First-principles data

| Formula | Symmetry | Method | Remark | Result |
|---|---|---|---|---|
| Cd4SSe4Zn | Cm | DFT (PBEsol) | - | S–neighbour distance averaged over the 4 closest atoms 2.463 Å; Se–neighbour distance averaged over the 4 closest atoms 2.598 Å |
| 4H-Ge | - | DFT (LDA) | doubtful: the gap is so narrow that the bands may be crossed or inverted | calculated smallest valence-to-conduction band gap at the same k-point 0.112 eV |